Calculated properties

## the gas-phase reaction Bi(NMe2)3 → BiH(NMe2)2 + MeN=CH2
CCSD(T)//PBE0-D3(BJ) results
remark: not checked against measurements
reaction enthalpy at 298 K: 96.7 kJ/mol

## gas-phase reaction CH2CHCCH → CHCCCH + H2
ωB97M-V//PBE0-D3(BJ) results
remark: not checked against measurements
reaction enthalpy at 298 K: 180.4 kJ/mol